According to PBEsol ΔSCF on r2SCAN+rVV10 geometries, an O atom (in C10H14IrO4; bonded to C; accepting 2 H bonds from O) of the adsorbed product of the step O-H* + Ir(acac)3 → O-Ir(acac)2* + Hacac on hydroxylated α-Al2O3(0001), with 15.3 bridging OH per nm² (coverage 0.73 per nm²) (remark: not checked against measurements; the product may have lower forms) has a core-level O 1s binding-energy shift (relative to O bonded to C and Ir in gaseous Ir(acac)3) of -2.61 eV.
At the PBEsol ΔSCF on r2SCAN+rVV10 geometries level, an O atom (bonded to N of the surface) of reacted O3 (split into OH (with H from the slab, on Si), O (on Si) and O (on N)) on β-Si3N4(0001) with 6.0 Si-H and 6.0 NH per nm² (coverage 0.67 per nm²) (remark: not checked against measurements; other products may be lower; less sure, as electrons probably drifted into a level that the hole pulls down) shows a ΔBE(O 1s) vs. O bonded to O in O3(g) of -4.94 eV.